| Compound | Symmetry | System | Method | Remark | Result |
|---|---|---|---|---|---|
| MgSn$_{2}$Te$_{4}$Zn | P2/m | - | PBEsol | - | volume 27.6 Å³/atom |
| Cr3Ir13 | Amm2 | - | TM | - | density of states within about 0.4 eV of the Fermi level 0.913 states/eV per atom; spin polarisation near the Fermi level 10.07 %; largest spin moment on one atom 1.860 μB |
| Ca2FeNi3P4 | P-4m2 | - | BEEF-vdW | not the ground state; doubtful: it includes the strain energy of another functional's geometry | energy of formation -0.73 eV/atom |
| epsilon1-Cu$_{3}$Ge | - | [100] axis strained uniaxially by -1% | PBEsol | - | volume 12.2 Å³/atom |